monoclinic Sc$_{3}$Ni$_{4}$Ga$_{2}$ (space group C2/m)
functional: r2SCAN meta-GGA
reflectivity (450 nm): 47 %
reflectivity (550 nm): 52 %
reflectivity (633 nm): 52 %
reflectivity (650 nm): 52 %

cubic ordered V$_{3}$Ge$_{0.5}$Si$_{0.5}$ (space group Pm$\bar{3}$)
functional: r2SCAN meta-GGA
reflectivity (450 nm): 59 %
reflectivity (550 nm): 59 %
reflectivity (633 nm): 60 %
reflectivity (650 nm): 59 %

tetragonal SrCa$_{2}$YRh (space group P4/mmm)
functional: r2SCAN meta-GGA
reflectivity (450 nm): 54 %
reflectivity (550 nm): 53 %
reflectivity (633 nm): 53 %
reflectivity (650 nm): 52 %

orthorhombic LaY$_{5}$Rh$_{6}$ (space group Immm)
functional: r2SCAN meta-GGA
reflectivity (450 nm): 38 %
reflectivity (550 nm): 40 %
reflectivity (633 nm): 52 %
reflectivity (650 nm): 54 %

cubic NiIrCuSn (space group F$\bar{4}$3m)
functional: r2SCAN meta-GGA
reflectivity (450 nm): 48 %
reflectivity (550 nm): 49 %
reflectivity (633 nm): 49 %
reflectivity (650 nm): 51 %

monoclinic Ba$_{3}$Au$_{4}$Ge$_{2}$ (space group C2/m)
functional: r2SCAN meta-GGA
reflectivity (450 nm): 39 %
reflectivity (550 nm): 56 %
reflectivity (633 nm): 55 %
reflectivity (650 nm): 54 %

rhombohedral Y$_{8}$P$_{3}$Te$_{3}$S (space group R$\bar{3}$m)
functional: r2SCAN+rVV10
reflectivity (450 nm): 29 %
reflectivity (550 nm): 28 %
reflectivity (633 nm): 29 %
reflectivity (650 nm): 31 %

YNiPdSi2 (space group I-4m2)
functional: r2SCAN meta-GGA
reflectivity (450 nm): 40 %
reflectivity (550 nm): 42 %
reflectivity (633 nm): 52 %
reflectivity (650 nm): 54 %

ullmannite-type NiSbSe
functional: r2SCAN meta-GGA
reflectivity (450 nm): 55 %
reflectivity (550 nm): 47 %
reflectivity (633 nm): 50 %
reflectivity (650 nm): 50 %

cubic Nb$_{6}$MnIn (space group Pm$\bar{3}$)
functional: r2SCAN meta-GGA
reflectivity (450 nm): 59 %
reflectivity (550 nm): 62 %
reflectivity (633 nm): 65 %
reflectivity (650 nm): 65 %

ZrIrPdSn (space group F-43m)
functional: r2SCAN meta-GGA
reflectivity (450 nm): 43 %
reflectivity (550 nm): 48 %
reflectivity (633 nm): 48 %
reflectivity (650 nm): 47 %

tetragonal LaIr$_{4}$Ge$_{2}$ (space group P4$_{2}$/mnm)
functional: r2SCAN meta-GGA
reflectivity (450 nm): 55 %
reflectivity (550 nm): 54 %
reflectivity (633 nm): 53 %
reflectivity (650 nm): 53 %

tetragonal TiPd$_{2}$Ag (space group P4/mmm)
functional: r2SCAN meta-GGA
reflectivity (450 nm): 50 %
reflectivity (550 nm): 53 %
reflectivity (633 nm): 57 %
reflectivity (650 nm): 56 %

orthorhombic Ba$_{4}$CuAg$_{3}$ (space group Pmm2)
functional: r2SCAN meta-GGA
reflectivity (450 nm): 41 %
reflectivity (550 nm): 51 %
reflectivity (633 nm): 56 %
reflectivity (650 nm): 58 %

monoclinic Ba$_{3}$Ge$_{4}$Si$_{2}$ (space group C2/m)
functional: r2SCAN meta-GGA
reflectivity (450 nm): 43 %
reflectivity (550 nm): 41 %
reflectivity (633 nm): 39 %
reflectivity (650 nm): 38 %

orthorhombic IrAgZn$_{6}$ (space group Pmm2)
functional: r2SCAN meta-GGA
reflectivity (450 nm): 50 %
reflectivity (550 nm): 57 %
reflectivity (633 nm): 60 %
reflectivity (650 nm): 62 %

NbRuGe (space group Pnma)
functional: r2SCAN meta-GGA
reflectivity (450 nm): 54 %
reflectivity (550 nm): 55 %
reflectivity (633 nm): 55 %
reflectivity (650 nm): 55 %

PdSbSe4 (space group C2/m)
functional: r2SCAN+rVV10
reflectivity (450 nm): 45 %
reflectivity (550 nm): 48 %
reflectivity (633 nm): 46 %
reflectivity (650 nm): 45 %

cubic AgPd$_{2}$Te$_{4}$ (space group Fd$\bar{3}$m)
functional: r2SCAN+rVV10
reflectivity (450 nm): 53 %
reflectivity (550 nm): 53 %
reflectivity (633 nm): 50 %
reflectivity (650 nm): 51 %

Ca8RhIn2 (space group C2/m)
functional: r2SCAN meta-GGA
reflectivity (450 nm): 51 %
reflectivity (550 nm): 56 %
reflectivity (633 nm): 58 %
reflectivity (650 nm): 58 %

hexagonal Zr$_{5}$Bi$_{3}$P (space group P6$_{3}$/mcm)
functional: r2SCAN meta-GGA
reflectivity (450 nm): 49 %
reflectivity (550 nm): 53 %
reflectivity (633 nm): 55 %
reflectivity (650 nm): 55 %

trigonal FeCuSb$_{2}$ (space group P$\bar{3}$m1)
functional: r2SCAN meta-GGA
reflectivity (450 nm): 61 %
reflectivity (550 nm): 62 %
reflectivity (633 nm): 65 %
reflectivity (650 nm): 65 %

tetragonal Y$_{4}$Rh$_{3}$Ag (space group P4/mmm)
functional: r2SCAN meta-GGA
reflectivity (450 nm): 35 %
reflectivity (550 nm): 45 %
reflectivity (633 nm): 56 %
reflectivity (650 nm): 59 %

hexagonal Hf$_{2}$PdZn$_{3}$ (space group P6/mmm)
functional: r2SCAN meta-GGA
reflectivity (450 nm): 51 %
reflectivity (550 nm): 55 %
reflectivity (633 nm): 53 %
reflectivity (650 nm): 54 %